Calculated properties

C14 ReBe2 / HSE06 (remark: not checked against measurements) / resistivity–mean free path product for transport along a, constant-λ approximation 10.9 ×10⁻¹⁶ Ω m² / ρλ along the c axis at constant λ 7.51 ×10⁻¹⁶ Ω m² / (ρ₀λ)_avg, average over transport directions, constant mean free path 9.48 ×10⁻¹⁶ Ω m²
La2PI2 (space group P-3m1), r2SCAN structure / HSE06 (remark: without dispersion, so weakly bound layers or chains may lie too far apart) / resistivity–mean free path product for transport along a, constant-λ approximation 25.5 ×10⁻¹⁶ Ω m² / ρλ along the c axis at constant λ 2230 ×10⁻¹⁶ Ω m² / ρλ product (constant mean free path, from the direction-averaged conductivity) 38.0 ×10⁻¹⁶ Ω m²
K2SnBi (space group Pbcm), r2SCAN structure, axes c < a < b / HSE06 (remark: without dispersion, so weakly bound layers or chains may lie too far apart; this method found a gap on its coarse mesh, which may be false) / resistivity–mean free path product for transport along a, constant-λ approximation 847 ×10⁻¹⁶ Ω m² / ρ₀λ product along b (constant mean free path approximation) 552 ×10⁻¹⁶ Ω m² / ρλ along the c axis at constant λ 30.6 ×10⁻¹⁶ Ω m² / ρλ product (constant mean free path, from the direction-averaged conductivity) 84.1 ×10⁻¹⁶ Ω m²
B2 NiAl (space group Pm-3m, no. 221), r2SCAN lattice parameters and atomic positions / HSE06 / ρ₀λ figure of merit in the constant-mean-free-path approximation 7.26 ×10⁻¹⁶ Ω m²
CaNi2Ge2 (space group I4/mmm) / PBEsol (remark: not checked against measurements) / resistivity–mean free path product for transport along a, constant-λ approximation 9.00 ×10⁻¹⁶ Ω m² / ρλ along the c axis at constant λ 11.2 ×10⁻¹⁶ Ω m² / (ρ₀λ)_avg, average over transport directions, constant mean free path 9.63 ×10⁻¹⁶ Ω m²
SrPtGe (space group P213, no. 198), r2SCAN lattice parameters and atomic positions / LAK / ρ₀λ figure of merit in the constant-mean-free-path approximation 41.7 ×10⁻¹⁶ Ω m²
HfIrGe (space group Pnma, no. 62), r2SCAN-optimized geometry with lattice parameters b < a < c / HSE06 / resistivity–mean free path product for transport along a, constant-λ approximation 24.3 ×10⁻¹⁶ Ω m² / ρ₀λ product along b (constant mean free path approximation) 20.3 ×10⁻¹⁶ Ω m² / ρλ along the c axis at constant λ 15.5 ×10⁻¹⁶ Ω m² / ρλ product (constant mean free path, from the direction-averaged conductivity) 19.4 ×10⁻¹⁶ Ω m²
beta1-V2H, r2SCAN-optimized geometry with lattice parameters b < a < c / HSE06 (remark: the lattice has imaginary phonons at 295 K in one or more functionals) / ρλ product (constant mean free path, from the direction-averaged conductivity) 7.11 ×10⁻¹⁶ Ω m²
alpha′-Ag3In (space group Pm-3m), r2SCAN structure / HSE06 / ρ₀λ figure of merit in the constant-mean-free-path approximation 9.18 ×10⁻¹⁶ Ω m²
Mg2Ir5SiB2 (space group P4/mbm, no. 127), r2SCAN lattice parameters and atomic positions / LAK / resistivity–mean free path product for transport along a, constant-λ approximation 35.7 ×10⁻¹⁶ Ω m² / ρλ along the c axis at constant λ 16.7 ×10⁻¹⁶ Ω m² / ρλ product (constant mean free path, from the direction-averaged conductivity) 25.9 ×10⁻¹⁶ Ω m²
C15 LuRh2 (space group Fd-3m, no. 227), r2SCAN lattice parameters and atomic positions / r²SCAN + spin-orbit coupling / ρ₀λ figure of merit in the constant-mean-free-path approximation 15.7 ×10⁻¹⁶ Ω m²
Zr2Si (space group I4/mcm) / HSE06 (remark: not checked against measurements) / resistivity–mean free path product for transport along a, constant-λ approximation 31.5 ×10⁻¹⁶ Ω m² / ρλ along the c axis at constant λ 11.8 ×10⁻¹⁶ Ω m² / (ρ₀λ)_avg, average over transport directions, constant mean free path 20.3 ×10⁻¹⁶ Ω m²
Ti3Rh5 (space group Pbam, no. 55), DFT-r2SCAN optimised structure, c_0 < a_0 < b_0 / HSE06 / resistivity–mean free path product for transport along a, constant-λ approximation 24.8 ×10⁻¹⁶ Ω m² / ρ₀λ product along b (constant mean free path approximation) 16.0 ×10⁻¹⁶ Ω m² / ρλ along the c axis at constant λ 18.4 ×10⁻¹⁶ Ω m² / ρλ product (constant mean free path, from the direction-averaged conductivity) 19.1 ×10⁻¹⁶ Ω m²
YNi12B6 (space group R-3m, no. 166), r2SCAN lattice parameters and atomic positions / r2SCAN / resistivity–mean free path product for transport along a, constant-λ approximation 14.6 ×10⁻¹⁶ Ω m² / ρλ along the c axis at constant λ 12.3 ×10⁻¹⁶ Ω m² / ρλ product (constant mean free path, from the direction-averaged conductivity) 13.7 ×10⁻¹⁶ Ω m²
C14 Laves phase ZrRe2, r2SCAN lattice parameters and atomic positions / r²SCAN + spin-orbit coupling / resistivity–mean free path product for transport along a, constant-λ approximation 13.7 ×10⁻¹⁶ Ω m² / ρλ along the c axis at constant λ 12.8 ×10⁻¹⁶ Ω m² / ρλ product (constant mean free path, from the direction-averaged conductivity) 13.4 ×10⁻¹⁶ Ω m²
RuB2 (space group Pmmn), r2SCAN structure, axes a < c < b / r2SCAN / resistivity–mean free path product for transport along a, constant-λ approximation 26.4 ×10⁻¹⁶ Ω m² / ρ₀λ product along b (constant mean free path approximation) 13.5 ×10⁻¹⁶ Ω m² / ρλ along the c axis at constant λ 24.1 ×10⁻¹⁶ Ω m² / ρλ product (constant mean free path, from the direction-averaged conductivity) 19.6 ×10⁻¹⁶ Ω m²